Crystal & Space group & System & Method & Remark & Result \\
\hline
CoPt5 & P-62m & - & optPBE-vdW & - & near-Fermi-level density of states (DOS, window half-width ≈ 0.4 eV) 1.478 states/eV per atom; DOS spin polarization near E_F -34.16 %; maximum local spin moment 2.081 μ_B \\
A15 Cr3Ge & - & Cu_Ge defect, 1 in 8 & DFT-PBEsol & - & near-Fermi-level density of states (DOS, window half-width ≈ 0.4 eV) 0.721 states/eV per atom \\
2H-TaS2 & - & - & HSE03 & - & near-Fermi-level density of states (DOS, window half-width ≈ 0.4 eV) 0.563 states/eV per atom \\
Ti2C & I41/amd, #141 & vanadium atom occupying a Ti lattice site, 1 in 16 & DFT-HSE06 & - & near-Fermi-level density of states (DOS, window half-width ≈ 0.4 eV) 0.290 states/eV per atom \\
ScB4 & P4/mbm, #127 & - & DFT-PBEsol & - & near-Fermi-level density of states (DOS, window half-width ≈ 0.4 eV) 0.134 states/eV per atom \\
Ti2W3C2N3 & P3m1, #156 & - & DFT-r2SCAN & - & near-Fermi-level density of states (DOS, window half-width ≈ 0.4 eV) 0.295 states/eV per atom; DOS spin polarization near E_F -11.19 % \\
Sn5TeSe5 & P-1, #2 & neutral V_Sn defect (site 1 of 3), 33-atom cell & HSEsol & - & near-Fermi-level density of states (DOS, window half-width ≈ 0.4 eV) 0.365 states/eV per atom \\
SrMg2Y & P4/mmm, #123 & neutral Y_Sr defect, 32-atom cell & r2SCAN+SOC & - & near-Fermi-level density of states (DOS, window half-width ≈ 0.4 eV) 0.899 states/eV per atom \\
V3Al & Pm-3n, #223 & Sn_Al defect, 1 in 8 & TPSS & - & near-Fermi-level density of states (DOS, window half-width ≈ 0.4 eV) 1.442 states/eV per atom \\
Ca2Pd3AuGa4 & C222, #21 & Zn_Ga defect (site 2 of 3), 1 in 12 & DFT-PBEsol & - & near-Fermi-level density of states (DOS, window half-width ≈ 0.4 eV) 0.489 states/eV per atom \\
CaCu8As4 & I4/m, #87 & - & DFT-r2SCAN & - & near-Fermi-level density of states (DOS, window half-width ≈ 0.4 eV) 0.302 states/eV per atom \\
Ta4Nb4CN3 & P3m1 & - & optPBE-vdW & - & near-Fermi-level density of states (DOS, window half-width ≈ 0.4 eV) 0.428 states/eV per atom \\
BaZn2Bi2 & I4/mmm, #139 & - & optB88-vdW & - & near-Fermi-level density of states (DOS, window half-width ≈ 0.4 eV) 0.287 states/eV per atom \\
Sc3Ir2Ga3 & P31m, #157 & neutral Ir_i defect, 24-atom cell & DFT-r2SCAN & - & near-Fermi-level density of states (DOS, window half-width ≈ 0.4 eV) 0.570 states/eV per atom \\
VFe2Ni3 & P4/mmm & - & DFT-r2SCAN & - & near-Fermi-level density of states (DOS, window half-width ≈ 0.4 eV) 0.685 states/eV per atom; DOS spin polarization near E_F -23.33 %; maximum local spin moment 2.844 μ_B \\
Cu6NbWTe8 & P-4m2, #115 & neutral Te_Cu defect (site 2 of 3), 32-atom cell & DFT-r2SCAN & - & near-Fermi-level density of states (DOS, window half-width ≈ 0.4 eV) 0.345 states/eV per atom \\
perovskite LiNiH3 & - & - & DFT-PBEsol & - & near-Fermi-level density of states (DOS, window half-width ≈ 0.4 eV) 0.154 states/eV per atom \\
SnGe11 & Pmm2, #25 & neutral Ge_i defect, 24-atom cell & DFT-r2SCAN & - & near-Fermi-level density of states (DOS, window half-width ≈ 0.4 eV) 0.256 states/eV per atom \\
MnCoZn2 & P4mm & Cu substituting for Zn (next to 4 Co and 8 Zn), 1 in 16 & DFT-r2SCAN & - & near-Fermi-level density of states (DOS, window half-width ≈ 0.4 eV) 0.516 states/eV per atom; DOS spin polarization near E_F -26.36 %; net μ_spin per cell 10.03 μ_B; maximum local spin moment 3.836 μ_B \\
Ru2NiCuAl2 & P4mm, #99 & neutral Ni_Cu defect, 24-atom cell & mBEEF & - & near-Fermi-level density of states (DOS, window half-width ≈ 0.4 eV) 0.857 states/eV per atom \\
Y4P3Sb & Cmmm, #65 & - & vdW-DF-C09 & - & near-Fermi-level density of states (DOS, window half-width ≈ 0.4 eV) 0.147 states/eV per atom \\
V3Rh2 & Fmmm & - & DFT-PBEsol & - & near-Fermi-level density of states (DOS, window half-width ≈ 0.4 eV) 1.065 states/eV per atom \\
MnAu5In & P4/mmm, #123 & neutral V_In defect, 28-atom cell & SOGGA & - & near-Fermi-level density of states (DOS, window half-width ≈ 0.4 eV) 0.450 states/eV per atom; net μ_spin per cell 18.05 μ_B; maximum local spin moment 4.108 μ_B \\
V8Zn & I4/mmm, #139 & - & DFT-HSE06 & - & near-Fermi-level density of states (DOS, window half-width ≈ 0.4 eV) 0.861 states/eV per atom \\
TiPd2 & I4/mmm, #139 & Lu_Pd defect, 1 in 18 & r2SCAN+SOC & - & near-Fermi-level density of states (DOS, window half-width ≈ 0.4 eV) 0.534 states/eV per atom \\
MgCo6Zn6 & C2/m, #12 & - & DFT-PBEsol & - & near-Fermi-level density of states (DOS, window half-width ≈ 0.4 eV) 0.809 states/eV per atom; DOS spin polarization near E_F -54.05 %; maximum local spin moment 1.381 μ_B \\
VIr2Al8 & Immm, #71 & - & DFT-PBEsol & - & near-Fermi-level density of states (DOS, window half-width ≈ 0.4 eV) 0.228 states/eV per atom; G_Hill 96.53 GPa; Young's modulus E in the Hill approximation 237.8 GPa; Hill-averaged Poisson ratio 0.232; speed of sound (longitudinal, polycrystalline) 6.472 km/s; polycrystalline shear wave velocity 3.824 km/s \\
LiSr3Ru2O9 & P-3, #147 & neutral V_Sr defect (site 1 of 2), 45-atom cell & DFT-PBEsol & - & near-Fermi-level density of states (DOS, window half-width ≈ 0.4 eV) 0.525 states/eV per atom \\
Cu5ZnO8 & F-43m, #216 & neutral Zn_Cu defect (4-fold site), 28-atom cell & DFT-r2SCAN & - & near-Fermi-level density of states (DOS, window half-width ≈ 0.4 eV) 0.272 states/eV per atom; DOS spin polarization near E_F 57.35 %; net μ_spin per cell 15 μ_B; maximum local spin moment 1.009 μ_B \\
LiRhF6 & R-3, #148 & Fe_Rh defect, 1 in 4 & DFT-r2SCAN & doubtful: two programs disagree under PBEsol & near-Fermi-level density of states (DOS, window half-width ≈ 0.4 eV) 0.303 states/eV per atom; DOS spin polarization near E_F -95.67 %; net μ_spin per cell 9 μ_B \\
Sr2FeAlO6 & P4/mmm, #123 & Si_Al defect, 1 in 4 & DFT-r2SCAN & doubtful & near-Fermi-level density of states (DOS, window half-width ≈ 0.4 eV) 0.236 states/eV per atom; DOS spin polarization near E_F -14.06 %; net μ_spin per cell 14.46 μ_B \\
Ca3La5Se8 & R-3m, #166 & neutral V_La defect (site 3 of 3), 32-atom cell & DFT (LDA) & - & near-Fermi-level density of states (DOS, window half-width ≈ 0.4 eV) 0.442 states/eV per atom \\